Task: estimate the vdW-DF-cx result for NbTc2N2 (R-3m).
Answer: net spin moment 0.00 μB per atom